Task: estimate the HSE06 result for an N dangling bond (backed by three Ga) with added H near the interface of Al2SiO5 on GaN(0001) (1.2 Å into the GaN from interface 2, the N face, (000-1), of GaN against Al2SiO5) (remark: one site in one model; a lower structure may be missing; not checked against measurements).
Answer: binding energy (positive if bound) relative to interstitial H 5.1 Å into the GaN (Fermi level at the VBM of GaN) 2.14 eV, binding energy (positive if bound) relative to interstitial H 5.1 Å into the GaN (Fermi level at mid-gap of GaN) 3.56 eV and binding energy (positive if bound) relative to interstitial H 5.1 Å into the GaN (Fermi level at the CBM of GaN) 2.72 eV